Relaxed structures from a DFT study of P on As's site at the Ga core of the Lomer edge dislocation in GaAs (F-43m)

They can include metastable forms and reference structures, such as a clean host or a free molecule. Learned potentials proposed many of the starting structures, and made any amorphous part.

The defect in the dipole's cell (As279Ga280P), relaxed in r2SCAN:
560
Lattice="19.9079 -20.1493 -2.0116 19.9108 20.1493 1.9971 0 0 16.0337" pbc="T T T"
Ga 19.955 -18.003 -0.007
As 22.052 -16.566 -0.008
As 18.076 -16.512 -0.008
Ga 24.431 -12.284 -0.009
Ga 20.439 -12.25 -0.008
Ga 16.544 -12.141 -0.006
Ga 12.631 -11.978 -0.005
As 26.511 -10.886 -0.01
As 18.531 -10.754 -0.007
As 22.453 -10.813 -0.009
As 10.615 -10.673 -0.004
As 14.638 -10.678 -0.006
Ga 8.633 -6.674 -0.003
Ga 12.597 -6.673 -0.005
Ga 16.497 -6.564 -0.006
Ga 20.366 -6.475 -0.008
Ga 24.377 -6.469 -0.01
Ga 28.468 -6.379 -0.011
Ga 32.582 -6.379 -0.012
As 10.615 -5.361 -0.004
As 6.728 -5.224 -0.003
As 14.503 -5.224 -0.005
As 18.353 -5.036 -0.007
As 22.317 -5.028 -0.008
As 26.356 -4.976 -0.01
As 34.694 -4.976 -0.012
As 30.525 -4.855 -0.011
Ga 9.4 -1.238 -0.004
Ga 11.832 -1.238 -0.004
Ga 5.564 -0.813 0.004
Ga 15.666 -0.813 -0.001
Ga 1.544 -0.742 0
Ga 19.687 -0.742 -0.007
Ga 23.725 -0.699 -0.009
Ga 37.325 -0.698 -0.014
Ga 27.818 -0.621 -0.01
Ga 33.233 -0.621 -0.012
As 19.557 -19.404 1.997
Ga 18.292 -15.096 1.997
Ga 22.259 -15.142 1.996
As 20.329 -13.673 1.996
As 24.347 -13.738 1.994
As 16.477 -13.519 1.998
Ga 18.529 -9.36 1.997
Ga 22.453 -9.367 1.995
Ga 26.5 -9.396 1.994
Ga 10.615 -9.331 2
Ga 14.626 -9.332 1.998
As 8.606 -8.016 2.001
As 12.623 -8.016 1.999
As 16.577 -7.933 1.998
As 20.469 -7.899 1.996
As 24.464 -7.93 1.994
As 28.511 -7.877 1.993
Ga 10.615 -4.028 2
Ga 6.846 -3.863 2.001
Ga 14.385 -3.863 1.999
Ga 18.157 -3.623 1.997
Ga 22.128 -3.596 1.996
Ga 26.219 -3.52 1.994
Ga 34.831 -3.52 1.992
Ga 30.525 -3.361 1.993
As 8.791 -2.511 2
As 12.44 -2.512 2
As 5.125 -2.211 2.003
As 16.106 -2.21 1.998
As 20.046 -2.147 1.997
As 24.056 -2.118 1.995
As 36.993 -2.118 1.991
As 28.222 -2.024 1.994
As 32.828 -2.024 1.992
Ga 8.248 1.946 2.001
Ga 12.984 1.946 1.999
Ga 4.067 2.099 2.004
Ga 17.165 2.099 1.997
Ga 21.185 2.146 1.996
Ga 25.127 2.205 1.996
Ga 35.925 2.206 1.99
Ga 28.793 2.68 1.993
Ga 32.26 2.682 1.992
P 10.616 3.14 1.999
As 6.262 3.466 2.002
As 14.97 3.466 1.999
As 19.088 3.583 1.997
As 23.064 3.636 1.996
As 26.769 3.931 1.994
As 34.283 3.933 1.992
As 30.526 4.277 1.993
Ga 8.599 7.715 2.001
Ga 12.634 7.715 2.001
Ga 16.71 7.864 1.998
Ga 20.703 7.899 1.997
Ga 24.597 8.007 1.995
Ga 28.511 8.171 1.994
As 10.617 9.24 2
As 14.63 9.263 1.999
As 18.689 9.336 1.998
As 22.61 9.395 1.995
As 26.503 9.47 1.995
Ga 24.645 13.585 1.995
Ga 16.765 13.679 1.999
Ga 20.776 13.674 1.997
As 18.824 15.122 1.998
As 22.788 15.113 1.997
Ga 19.951 -18.003 4.001
As 22.045 -16.566 4
As 18.073 -16.512 4.001
Ga 20.44 -12.25 4
Ga 24.432 -12.285 3.998
Ga 16.545 -12.141 4.002
Ga 12.631 -11.978 4.003
As 26.514 -10.89 3.996
As 18.532 -10.754 4.002
As 22.453 -10.813 3.999
As 10.615 -10.673 4.004
As 14.638 -10.678 4.003
Ga 8.633 -6.674 4.005
Ga 12.597 -6.674 4.003
Ga 16.497 -6.564 4.002
Ga 20.366 -6.475 4
Ga 24.377 -6.47 3.999
Ga 28.468 -6.379 3.997
Ga 32.582 -6.38 3.996
As 10.615 -5.361 4.004
As 6.728 -5.224 4.005
As 14.503 -5.224 4.003
As 18.353 -5.036 4.001
As 22.317 -5.028 4
As 26.356 -4.976 3.998
As 34.694 -4.976 3.996
As 30.525 -4.856 3.997
Ga 9.4 -1.238 4.004
Ga 11.831 -1.239 4.005
Ga 5.564 -0.813 4.001
Ga 15.666 -0.813 3.996
Ga 1.544 -0.742 4.008
Ga 19.687 -0.742 4.001
Ga 23.725 -0.699 3.999
Ga 37.325 -0.698 3.995
Ga 27.817 -0.621 3.998
Ga 33.233 -0.621 3.996
As 7.769 0.545 3.995
As 13.461 0.545 3.992
As 3.683 0.697 4.007
As 17.548 0.697 4
As 21.582 0.745 4
As 25.621 0.816 4
As 35.431 0.818 3.994
As 29.283 1.342 3.998
As 31.771 1.344 3.997
Ga 10.615 4.6 3.958
Ga 6.405 4.91 4.004
Ga 14.827 4.91 4
Ga 18.882 5.007 4.001
Ga 22.85 5.052 4
Ga 26.68 5.305 3.998
Ga 34.373 5.306 3.996
Ga 30.526 5.578 3.997
As 8.588 6.203 3.997
As 12.644 6.202 3.997
As 16.793 6.41 4.002
As 20.812 6.475 4.001
As 24.665 6.629 3.999
As 28.516 6.836 3.998
As 32.536 6.837 3.996
Ga 10.617 10.745 4.003
Ga 14.642 10.753 4.003
Ga 18.688 10.781 4.002
Ga 22.612 10.789 4
Ga 26.515 10.816 3.999
As 16.678 12.218 4.003
As 20.672 12.25 4.001
As 24.564 12.216 3.999
As 12.63 12.272 4.004
Ga 22.985 16.526 4.001
Ga 19.014 16.553 4.002
As 21.096 18.002 4.001
As 19.555 -19.404 6.005
Ga 18.291 -15.096 6.005
Ga 22.257 -15.142 6.004
As 20.328 -13.673 6.005
As 24.346 -13.738 6.003
As 16.476 -13.519 6.007
Ga 18.53 -9.36 6.006
Ga 22.454 -9.367 6.003
Ga 26.501 -9.398 6.001
Ga 10.615 -9.331 6.008
Ga 14.626 -9.332 6.007
As 8.606 -8.016 6.009
As 12.623 -8.016 6.007
As 16.578 -7.933 6.007
As 20.47 -7.899 6.004
As 24.465 -7.932 6.002
As 28.511 -7.878 6.001
Ga 10.615 -4.027 6.008
Ga 6.845 -3.862 6.009
Ga 14.386 -3.862 6.008
Ga 18.156 -3.621 6.004
Ga 22.128 -3.596 6.004
Ga 26.22 -3.521 6.002
Ga 34.831 -3.521 6
Ga 30.525 -3.362 6.001
As 8.791 -2.51 6.008
As 12.44 -2.511 6.009
As 5.126 -2.208 6.007
As 16.105 -2.208 6.002
As 20.046 -2.147 6.005
As 24.057 -2.118 6.004
As 36.993 -2.118 5.999
As 28.222 -2.024 6.002
As 32.828 -2.024 6
Ga 8.188 1.91 6.009
Ga 13.044 1.91 6.005
Ga 4.056 2.099 6.012
Ga 17.176 2.1 6.006
Ga 21.19 2.146 6.005
Ga 25.128 2.205 6.004
Ga 35.924 2.206 5.999
Ga 28.793 2.68 6.002
Ga 32.26 2.682 6.001
As 10.616 3.106 5.994
As 6.243 3.467 6.009
As 14.989 3.467 6.005
As 19.096 3.584 6.006
As 23.067 3.636 6.005
As 26.77 3.931 6.002
As 34.282 3.933 6
As 30.526 4.277 6.001
Ga 8.605 7.71 6.005
Ga 12.628 7.709 6.004
Ga 16.709 7.864 6.006
Ga 20.702 7.899 6.005
Ga 24.597 8.007 6.003
Ga 28.511 8.171 6.002
As 10.617 9.24 6.007
As 14.627 9.259 6.005
As 18.688 9.335 6.006
As 22.61 9.395 6.004
As 26.503 9.47 6.003
Ga 24.645 13.585 6.003
Ga 16.765 13.679 6.007
Ga 20.776 13.674 6.005
As 18.824 15.122 6.006
As 22.788 15.113 6.004
Ga 19.949 -18.004 8.01
As 22.043 -16.566 8.008
As 18.073 -16.512 8.009
Ga 24.431 -12.285 8.008
Ga 20.439 -12.25 8.009
Ga 16.544 -12.141 8.011
Ga 12.631 -11.978 8.012
As 26.511 -10.887 8.007
As 18.531 -10.754 8.01
As 22.453 -10.813 8.008
As 10.615 -10.673 8.013
As 14.637 -10.678 8.011
Ga 8.633 -6.674 8.013
Ga 12.597 -6.673 8.011
Ga 16.497 -6.563 8.011
Ga 20.366 -6.475 8.008
Ga 24.378 -6.471 8.007
Ga 28.468 -6.38 8.006
Ga 32.582 -6.38 8.005
As 10.615 -5.36 8.012
As 6.727 -5.223 8.013
As 14.503 -5.223 8.012
As 18.353 -5.035 8.008
As 22.318 -5.029 8.008
As 26.356 -4.977 8.006
As 34.694 -4.977 8.004
As 30.525 -4.856 8.005
Ga 9.399 -1.237 8.013
Ga 11.833 -1.237 8.013
Ga 5.555 -0.821 8.015
Ga 15.676 -0.821 8.01
Ga 1.541 -0.742 8.016
Ga 19.69 -0.742 8.009
Ga 23.727 -0.699 8.008
Ga 37.324 -0.698 8.003
Ga 27.818 -0.621 8.006
Ga 33.233 -0.621 8.005
As 7.75 0.531 8.014
As 13.48 0.531 8.01
As 3.677 0.695 8.016
As 17.553 0.695 8.009
As 21.585 0.745 8.008
As 25.622 0.816 8.008
As 35.43 0.818 8.003
As 29.283 1.342 8.006
As 31.771 1.344 8.005
Ga 10.616 4.632 8.006
Ga 6.402 4.908 8.014
Ga 14.831 4.908 8.01
Ga 18.884 5.007 8.01
Ga 22.851 5.052 8.009
Ga 26.68 5.305 8.007
Ga 34.372 5.306 8.004
Ga 30.526 5.578 8.006
As 8.581 6.211 8.013
As 12.651 6.211 8.012
As 16.794 6.411 8.011
As 20.813 6.475 8.009
As 24.665 6.63 8.007
As 28.516 6.836 8.006
As 32.536 6.837 8.005
Ga 10.617 10.745 8.012
Ga 14.64 10.751 8.01
Ga 18.688 10.781 8.01
Ga 22.612 10.789 8.008
Ga 26.515 10.816 8.007
As 16.677 12.217 8.011
As 20.671 12.249 8.009
As 24.564 12.216 8.007
As 12.63 12.272 8.012
Ga 22.986 16.527 8.007
Ga 19.013 16.553 8.01
As 21.095 18.002 8.009
As 19.554 -19.404 10.014
Ga 18.291 -15.096 10.014
Ga 22.257 -15.142 10.013
As 20.328 -13.673 10.013
As 24.346 -13.738 10.012
As 16.476 -13.519 10.015
Ga 18.529 -9.36 10.014
Ga 22.453 -9.367 10.012
Ga 26.501 -9.398 10.012
Ga 10.615 -9.33 10.017
Ga 14.626 -9.332 10.015
As 8.606 -8.015 10.018
As 12.623 -8.015 10.016
As 16.578 -7.932 10.015
As 20.469 -7.899 10.013
As 24.465 -7.931 10.012
As 28.511 -7.878 10.011
Ga 10.615 -4.029 10.017
Ga 6.845 -3.862 10.018
Ga 14.386 -3.862 10.016
Ga 18.159 -3.624 10.013
Ga 22.129 -3.596 10.012
Ga 26.22 -3.521 10.011
Ga 34.831 -3.521 10.009
Ga 30.525 -3.362 10.01
As 8.791 -2.511 10.017
As 12.439 -2.512 10.017
As 5.121 -2.213 10.019
As 16.109 -2.212 10.014
As 20.048 -2.148 10.013
As 24.058 -2.118 10.012
As 36.992 -2.118 10.007
As 28.222 -2.024 10.011
As 32.828 -2.024 10.009
Ga 8.182 1.91 10.019
Ga 13.049 1.91 10.015
Ga 4.053 2.098 10.02
Ga 17.179 2.098 10.014
Ga 21.191 2.145 10.013
Ga 25.129 2.205 10.013
Ga 35.923 2.206 10.007
Ga 28.793 2.68 10.01
Ga 32.26 2.682 10.009
As 10.616 3.107 10.017
As 6.239 3.467 10.019
As 14.992 3.467 10.015
As 19.097 3.584 10.014
As 23.068 3.636 10.013
As 26.77 3.931 10.011
As 34.282 3.933 10.009
As 30.526 4.277 10.01
Ga 8.601 7.716 10.018
Ga 12.633 7.716 10.017
Ga 16.71 7.864 10.015
Ga 20.703 7.899 10.014
Ga 24.597 8.007 10.012
Ga 28.511 8.171 10.011
As 10.617 9.241 10.017
As 14.63 9.262 10.016
As 18.689 9.336 10.015
As 22.61 9.395 10.012
As 26.503 9.471 10.012
Ga 24.645 13.586 10.011
Ga 16.764 13.678 10.016
Ga 20.775 13.674 10.013
As 18.824 15.121 10.014
As 22.788 15.113 10.012
Ga 19.951 -18.003 12.018
As 22.044 -16.566 12.017
As 18.073 -16.512 12.018
Ga 24.432 -12.285 12.016
Ga 20.44 -12.25 12.018
Ga 16.545 -12.141 12.019
Ga 12.631 -11.978 12.02
As 26.514 -10.89 12.017
As 18.532 -10.754 12.019
As 22.453 -10.813 12.016
As 10.615 -10.673 12.021
As 14.638 -10.678 12.019
Ga 8.633 -6.674 12.022
Ga 12.597 -6.673 12.02
Ga 16.497 -6.563 12.019
Ga 20.365 -6.474 12.017
Ga 24.377 -6.47 12.015
Ga 28.468 -6.379 12.015
Ga 32.582 -6.38 12.014
As 10.615 -5.36 12.022
As 6.727 -5.223 12.022
As 14.503 -5.223 12.02
As 18.353 -5.035 12.019
As 22.317 -5.028 12.017
As 26.356 -4.976 12.015
As 34.694 -4.976 12.013
As 30.525 -4.855 12.014
Ga 9.398 -1.237 12.021
Ga 11.833 -1.237 12.021
Ga 5.554 -0.821 12.024
Ga 15.676 -0.821 12.019
Ga 1.541 -0.742 12.024
Ga 19.69 -0.742 12.018
Ga 23.727 -0.699 12.016
Ga 37.324 -0.698 12.012
Ga 27.818 -0.621 12.015
Ga 33.233 -0.621 12.013
As 7.75 0.531 12.024
As 13.48 0.531 12.021
As 3.677 0.695 12.025
As 17.553 0.695 12.018
As 21.585 0.744 12.017
As 25.622 0.816 12.017
As 35.43 0.818 12.011
As 29.283 1.342 12.014
As 31.771 1.344 12.013
Ga 10.616 4.633 12.029
Ga 6.402 4.908 12.024
Ga 14.831 4.908 12.02
Ga 18.884 5.007 12.018
Ga 22.851 5.052 12.017
Ga 26.68 5.305 12.015
Ga 34.372 5.306 12.013
Ga 30.526 5.578 12.014
As 8.581 6.211 12.023
As 12.651 6.211 12.022
As 16.794 6.411 12.02
As 20.813 6.475 12.018
As 24.665 6.629 12.016
As 28.516 6.836 12.015
As 32.536 6.837 12.013
Ga 10.617 10.745 12.022
Ga 14.641 10.751 12.022
Ga 18.688 10.781 12.019
Ga 22.612 10.789 12.017
Ga 26.515 10.817 12.016
As 16.677 12.217 12.021
As 24.564 12.217 12.016
As 12.63 12.272 12.021
As 20.672 12.25 12.018
Ga 22.983 16.525 12.017
Ga 19.013 16.553 12.019
As 21.094 18.001 12.017
As 19.557 -19.404 14.022
Ga 18.292 -15.096 14.022
Ga 22.259 -15.142 14.021
As 20.329 -13.673 14.022
As 24.347 -13.738 14.02
As 16.477 -13.519 14.023
Ga 18.529 -9.36 14.023
Ga 22.453 -9.367 14.02
Ga 26.5 -9.396 14.019
Ga 10.615 -9.331 14.025
Ga 14.626 -9.332 14.024
As 8.606 -8.016 14.026
As 12.623 -8.016 14.024
As 16.577 -7.933 14.023
As 20.469 -7.899 14.022
As 24.464 -7.93 14.02
As 28.511 -7.877 14.019
Ga 10.615 -4.027 14.026
Ga 6.845 -3.862 14.026
Ga 14.386 -3.862 14.025
Ga 18.156 -3.621 14.024
Ga 22.128 -3.596 14.021
Ga 26.22 -3.52 14.019
Ga 34.831 -3.52 14.017
Ga 30.525 -3.361 14.018
As 8.79 -2.51 14.025
As 12.44 -2.511 14.026
As 5.126 -2.208 14.032
As 16.105 -2.208 14.027
As 20.046 -2.147 14.022
As 24.057 -2.118 14.021
As 36.993 -2.118 14.016
As 28.222 -2.024 14.019
As 32.828 -2.024 14.017
Ga 8.187 1.91 14.029
Ga 13.045 1.91 14.025
Ga 4.056 2.099 14.028
Ga 17.176 2.099 14.022
Ga 21.19 2.146 14.021
Ga 25.128 2.205 14.021
Ga 35.924 2.206 14.015
Ga 28.793 2.68 14.019
Ga 32.26 2.682 14.018
As 10.616 3.105 14.04
As 6.242 3.467 14.029
As 14.989 3.467 14.025
As 19.096 3.584 14.022
As 23.067 3.636 14.022
As 26.77 3.931 14.019
As 34.282 3.933 14.017
As 30.526 4.277 14.018
Ga 8.605 7.71 14.031
Ga 12.628 7.71 14.029
Ga 16.709 7.864 14.024
Ga 20.702 7.899 14.022
Ga 24.597 8.007 14.02
Ga 28.511 8.171 14.019
As 10.616 9.24 14.027
As 14.627 9.259 14.027
As 18.688 9.335 14.023
As 22.61 9.395 14.021
As 26.503 9.47 14.02
Ga 24.645 13.586 14.02
Ga 16.765 13.679 14.024
Ga 20.776 13.674 14.023
As 18.824 15.122 14.023
As 22.788 15.114 14.023
As 7.769 0.545 16.042
As 13.461 0.545 16.039
As 3.682 0.697 16.034
As 17.548 0.697 16.027
As 21.582 0.745 16.026
As 25.621 0.816 16.025
As 35.431 0.818 16.02
As 29.283 1.342 16.023
As 31.771 1.344 16.022
Ga 6.405 4.91 16.034
Ga 14.828 4.909 16.03
Ga 18.882 5.007 16.027
Ga 22.85 5.053 16.026
Ga 26.68 5.305 16.024
Ga 34.373 5.306 16.021
Ga 30.526 5.578 16.022
As 8.588 6.202 16.038
As 12.645 6.202 16.037
As 16.793 6.41 16.028
As 20.812 6.475 16.026
As 24.665 6.629 16.024
As 28.516 6.836 16.023
As 32.536 6.837 16.021
Ga 10.617 10.745 16.031
Ga 14.642 10.753 16.029
Ga 18.688 10.781 16.028
Ga 22.612 10.789 16.025
Ga 26.515 10.816 16.024
As 16.678 12.219 16.028
As 20.672 12.25 16.026
As 24.564 12.217 16.024
As 12.63 12.272 16.029
Ga 22.986 16.528 16.027
Ga 19.014 16.553 16.027
As 21.095 18.002 16.026
Ga 10.617 4.601 16.075
